At the r²SCAN+rVV10 level, the reaction O-H* + Ru(tmm)(CO)3 → O-Ru(CO)3(tmm·H)* (Ru(tmm)(CO)3 = tricarbonyl(trimethylenemethane)ruthenium) at a full inhibitor layer of 1,3-diisopropylimidazol-2-ylidene (bound by IiPr + H* → C9H17N2*; 0.7 per nm²) on amorphous SiO2 with a methylated surface, used as a model of SiOCH, having 2.8 Si-CH3 and 1.4 OH per square nanometer (in-plane cell area 1.45 nm²) (remark: not checked against measurements; one patch of a glass that a learned potential made; the slab may have a lower form) shows a ΔE_TS (vs. separated reactants) of 2.08 eV, a ΔE‡ (from the adsorbed state) of 2.64 eV, a transition-state energy difference between the inhibited and uninhibited surfaces (inhibited − uninhibited, each at its best site) of 1.63 eV and a reaction energy with the products still adsorbed, referenced to the separated reactants of 1.05 eV.
At the r²SCAN+rVV10 level, the reaction MoO2Cl2 → MoO2Cl* + Cl* at a full inhibitor layer of iodoethane (bound by EtI → C2H5* + I*; 1.7 per nm²) on clean TiN (100) facet (in-plane cell area 1.78 nm²) (remark: not checked against measurements) shows a ΔE_TS (vs. separated reactants) of -3.24 eV, a ΔE‡ (from the adsorbed state) of 0.43 eV, a transition-state energy difference between the inhibited and uninhibited surfaces (inhibited − uninhibited, each at its best site) of 0.72 eV and a reaction energy with the products still adsorbed, referenced to the separated reactants of -3.51 eV.
According to optB88-vdW//r²SCAN+rVV10, the reaction Hf(NMe2)4 → HfC8H24N4(H)* (in which the surface's O-H bond parts, with what it took from the surface in brackets; Hf(NMe2)4 = tetrakis(dimethylamido)hafnium) at a full inhibitor layer of octylphosphonic acid (bound by OctPO3H2 + OH* → PC8H17O3* + H* + H2O; 5.0 per nm²), less one molecule per cell, on a-HfO2 (6.7 OH/nm²) (in-plane cell area 1.19 nm²) (remark: not checked against measurements; from a constrained structure, not a true saddle; one patch of a glass that a learned potential made; the reference layer relaxed to a lower form) has a ΔE_TS (vs. separated reactants) of 2.68 eV and a ΔE‡ (from the adsorbed state) of 3.74 eV.
At the rev-vdW-DF2//r²SCAN+rVV10 level, the reaction Ta(NtBu)(NMe2)3 → C10H26N4Ta* + H* (by C-H scission; Ta(NtBu)(NMe2)3 = (tert-butylimido)tris(dimethylamido)tantalum) at a full inhibitor layer of butanethiol (bound by BuSH → C4H9S* + ½ H2; 5.7 per nm²), less one molecule per cell, on clean (0001) surface of ruthenium (in-plane cell area 1.57 nm²) (remark: not checked against measurements; an unconfirmed saddle) shows a ΔE_TS (vs. separated reactants) of 1.93 eV, a ΔE‡ (from the adsorbed state) of 2.59 eV and a transition-state energy difference between the inhibited and uninhibited surfaces (inhibited − uninhibited, each at its best site) of 4.71 eV.
According to optB88-vdW//r²SCAN+rVV10, the reaction Rh(acac)3 → C15H20O6Rh* + H* (by C-H scission; Rh(acac)3 = tris(acetylacetonato)rhodium) on clean (111) surface of copper (in-plane cell area 1.48 nm²) (remark: r2SCAN+rVV10 missed its lab check on barriers) has a ΔE_TS (vs. separated reactants) of 0.22 eV.
At the r²SCAN+rVV10 level, the reaction Hf(MeCp)2Me(OMe) → Hf(MeCp)2(OMe)* + Me* (Hf(MeCp)2Me(OMe) = methoxo(methyl)bis(methylcyclopentadienyl)hafnium) at a full inhibitor layer of aniline (bound by aniline → C6H6N* + ½ H2; 2.7 per nm²), less one molecule per cell, on clean (110) surface of tungsten (in-plane cell area 1.48 nm²) (remark: not checked against measurements; a lower path may exist; an unconfirmed saddle) shows a ΔE_TS (vs. separated reactants) of -0.19 eV, a ΔE‡ (from the adsorbed state) of 1.04 eV and a transition-state energy difference between the inhibited and uninhibited surfaces (inhibited − uninhibited, each at its best site) of 2.90 eV.
At the optB88-vdW//r²SCAN+rVV10 level, the reaction [C6H12BO2]* + MoCl5 → Cl* + [C6H12BO2]MoCl4* at a full inhibitor layer of pinacolborane (bound by HBpin → BC6H12O2* + ½ H2; 2.6 per nm²) on clean (110) surface of molybdenum (in-plane cell area 1.54 nm²) (remark: not checked against measurements; the top is only an upper limit; the top may be a constrained point on the way into the layer) shows a ΔE_TS (vs. separated reactants) of -0.73 eV.